compound & space group & system & theory & remark & substitution energy [eV] \\
\hline
lithium nitrate & R-3c, no. 167 & Co-on-Li substitution (Co_Li), site fraction 1/8 & PW91 & doubtful: it includes the strain energy of another functional's geometry & 3.95 \\
Ga4Te2SeS & P3m1, no. 156 & P-on-S substitution (P_S), site fraction 1/4 & SevenNet-l3i5+D3(BJ) (machine-learned potential) & - & 1.21 \\
NbWTe4 & P-6m2, no. 187 & I-on-Te substitution (I_Te) (next to 3 W), site fraction 1/16 & r2SCAN & doubtful: it includes the strain energy of another functional's geometry & 0.62 \\
GeSi3C3Sn & P3m1 & Ga substituting for Ge, 1 in 4 & LDA & - & -0.23 \\
K2PtC2 & P-3m1, no. 164 & Au-on-Pt substitution (Au_Pt), site fraction 1/6 & PET-OMat-S (machine-learned potential) & - & 0.75 \\
NaCdSb & Pnma, no. 62 & In-on-Cd substitution (In_Cd), site fraction 1/8 & rVV10 & doubtful: it includes the strain energy of another functional's geometry & 0.37 \\
lithium aluminum disulfide & R3m, no. 160 & Sn-on-Al substitution (Sn_Al), site fraction 1/7 & rSCAN & doubtful: it includes the strain energy of another functional's geometry & 2.51 \\
MoReSn2S8 & Pmm2, no. 25 & Zr-on-Sn substitution (Zr_Sn) (site 2 of 2), site fraction 1/4 & PET-OMat-S (machine-learned potential) & doubtful: it includes the strain energy of another functional's geometry & -4.00 \\
lithium hexafluorophosphate & R-3, no. 148 & Sn-on-P substitution (Sn_P), biaxially strained by +3% in the ordered crystal's own (0001) plane, 1 out of 4 & PBE & - & 4.19 \\
IrPdGe & P4/nmm & Zn substituting for Pd, 1 in 8 & MACE-MPA-0 (machine-learned potential) & - & -0.27 \\
ZrSSe & C2/m, no. 12 & Br-on-S substitution (Br_S), site fraction 1/12 & LDA & doubtful: it includes the strain energy of another functional's geometry & -0.23 \\
Bi2Sb2Se3Te3 & R3m, no. 160 & Br-on-Te substitution (Br_Te) (site 2 of 3), site fraction 1/12 & PET-OMat-S+D3(BJ) (machine-learned potential) & - & -0.38 \\